According to optB88-vdW, TaMoRhCo (Fmmm) has a mean atomic volume of 14.4 Å^3/atom. At the PBEsol level, S_O (site 1 of 3) in ZnSiO3 (Ibam) (substitution level 1/24) shows a substitutional energy of 2.79 eV. According to PBEsol, a (110) slab of CdZnS2 (I-42d) (6.0 Å slab) has a specific surface energy of 0.50 J m-2. According to HSE06, the (100) surface of Ti6RhCu (I4/mmm) (6.4 Å film) has a near-Fermi-level density of states (DOS, window half-width ≈ 0.2 eV) of 0.676 states/eV per atom.